Computed values

r2SCAN+rVV10 run on monoclinic Ag2Br8NaPt [#10] finished: closest Pt–Br contact distance = 2.48 Å, closest Ag–Br contact distance = 2.66 Å, closest Na–Br contact distance = 2.90 Å
DFT-r2SCAN run on tetragonal CuRh4Ti5 [#123] finished: closest Ti–Rh contact distance = 2.65 Å, closest Ti–Cu contact distance = 2.66 Å
r2SCAN+U run on orthorhombic BaMnO4Rb [#62] finished: closest Mn–O contact distance = 1.69 Å, closest Ba–O contact distance = 2.72 Å, closest Rb–O contact distance = 2.87 Å
DFT-r2SCAN run on orthorhombic BaNi2Si [#59] finished: closest Ni–Si contact distance = 2.34 Å, closest Ba–Ni contact distance = 3.10 Å
r2SCAN+rVV10 run on orthorhombic DyIS [#59] finished: closest Dy–S contact distance = 2.70 Å, closest Dy–I contact distance = 3.03 Å
DFT-r2SCAN run on tetragonal Ir3La2P4Ru [#115] finished: closest Ir–P contact distance = 2.36 Å, closest Ru–P contact distance = 2.45 Å, closest La–P contact distance = 3.11 Å
DFT-r2SCAN run on rhombohedral La2Mg15Sc2 [#166] finished: Mg–Mg nearest-neighbor distance = 2.98 Å, Sc–Sc nearest-neighbor distance = 2.99 Å, closest La–Sc contact distance = 3.55 Å
DFT-r2SCAN run on HfMnAs2 [P-3m1] finished: closest Mn–As contact distance = 2.63 Å, closest Hf–As contact distance = 2.68 Å
r2SCAN+rVV10 run on monoclinic Br8Na2SrTh [#10] finished: closest Na–Br contact distance = 2.83 Å, closest Th–Br contact distance = 2.83 Å, closest Sr–Br contact distance = 2.92 Å
r2SCAN+rVV10 run on monoclinic Ba2Bi4Mg2Y [#12] finished: closest Mg–Bi contact distance = 2.89 Å, closest Y–Bi contact distance = 3.20 Å, closest Ba–Bi contact distance = 3.52 Å
r2SCAN+rVV10 run on orthorhombic Pd2Sb3Sr3 [#63] finished: closest Pd–Sb contact distance = 2.71 Å, closest Sr–Sb contact distance = 3.28 Å
r2SCAN+rVV10 run on Rb4FeS4 [P42/nmc] finished: closest Fe–S contact distance = 2.20 Å, closest Rb–S contact distance = 3.34 Å
DFT-r2SCAN run on tetragonal MgSc7 [#107] finished: Sc–Sc nearest-neighbor distance = 3.21 Å, closest Sc–Mg contact distance = 3.22 Å
DFT-r2SCAN run on tetragonal Ba2CeO4 [#139] finished: closest Ce–O contact distance = 2.22 Å, closest Ba–O contact distance = 2.51 Å
DFT-r2SCAN run on hexagonal CoSnTh [#189] finished: closest Co–Sn contact distance = 2.72 Å, closest Th–Co contact distance = 3.00 Å
r2SCAN+rVV10 run on orthorhombic Cl4HRbTl2 [#42] finished: closest H–Cl contact distance = 1.56 Å, closest Tl–Cl contact distance = 3.13 Å, closest Rb–Cl contact distance = 3.17 Å